Simulation summary

Calculations on the reaction Ru(chd)(CO)2* + H2 → RuH(CO)2(chd·H)* (and then RuC8H10O2 leaves to the gas) on amorphous HfO2 with 6.7 OH/nm² after Ru(chd)(CO)3 → Ru(chd)(CO)2* + CO (1.19 nm² surface unit cell) with optB88-vdW//r2SCAN+rVV10 (remark: not checked against measurements; a higher saddle may lie on the way; a lower path may exist; one patch of a glass that a learned potential made) yield an activation barrier (from the adsorbed state) of 0.73 eV and a transition-state energy (relative to the separated reactants) of 0.61 eV.